BaSr2As2 (space group No. 164), interstitial As, optimal growth conditions for forming the defect
functional: r2SCAN+rVV10 with HSE06 band edges
charge-state +3 formation energy (EF at the VB maximum): 1.14 eV
charge-state +2 formation energy (EF at the VB maximum): 1.13 eV
charge-state +1 formation energy (EF at the VB maximum): 1.42 eV
charge-state 0 formation energy (EF at the VB maximum): 2.33 eV
charge-state -1 formation energy (EF at the VB maximum): 3.29 eV
charge-state -2 formation energy (EF at the VB maximum): 4.78 eV